SrSnN2 (R-3m) by DFT-r2SCAN → hole mass in the heaviest direction 1.44 mₑ, holes' distance to the next band at their edge 0.63 eV, least vertical distance from the electrons' band to the next, near its edge 2.42 eV, holes' least distance to the next band, among the states near their edge 0.21 eV
Nd2VO4(PO4) (Pc) by DFT-r2SCAN → bulk modulus 119 GPa
SrHgSiS4 (Ama2) by DFT-r2SCAN → formation energy -1.2 eV per atom
CuPt-ordered InGaAs2 (R3m) by r²SCAN+rVV10 → net magnetic moment 0.0 μB per atom
Si2P4O3F2 (P21) by r²SCAN+rVV10 → volume 17 Å³ per atom
HfMoSi (F-43m) by DFT-PBE → formation energy 0.4 eV per atom
SrNbO3 (Im-3) by DFT-r2SCAN → net magnetic moment 0.0 μB per atom
Sc2CBr2 (P-3m1) by r²SCAN+rVV10 → hole mass in the heaviest direction 12.41 mₑ, holes' distance to the next band at their edge 0.00 eV, electrons' least distance to the next band, among the states near their edge 2.87 eV, holes' least distance to the next band, among the states near their edge 0.00 eV, mean hole mass within the layers 0.78 mₑ